{"formula": "(100) tetragonal Zn2WTi5 surface", "sg": "No. 139", "case": "11.3 Å slab", "xc": "BLYP", "average DOS within approximately ±0.2 eV of the Fermi level [states/eV per atom]": 1.480}